Computed values

crystal  space group  system  functional  result
CsAsSe2  Pbca  Br substituting for Se, 8c site (0.14, 0.03, 0.42)  r²SCAN+rVV10 with HSE06 band edges  free-to-bound emission linewidth at 300 K (electron capture in charge state +1) 0.47 eV
Ag2CaSiSe4  I222  Eu substituting for Ca, at the allowed chemical potentials that minimize its formation energy  r²SCAN+rVV10 with HSE06 band edges  formation energy in the +1 charge state with the Fermi level at the valence band maximum 0.71 eV; formation energy in the 0 charge state with the Fermi level at the valence band maximum 0.00 eV